Simulation summary

formula	space group	functional	remark	enthalpy of mixing ΔH_mix from the P41212 end members GeO2 and GeSe2 [meV/atom]
Ge4Se5O3	P1, no. 1	PBEsol	doubtful: the cell and its end members may not have kept one structure	72.23